Simulation summary

## N2VZr (P3m1), lattice parameters set to NbVN2 values
PBE results
mean distance to the nearest neighbour: 1.900 Å
mean distance from the Zr site to its 4 nearest neighbours: 2.115 Å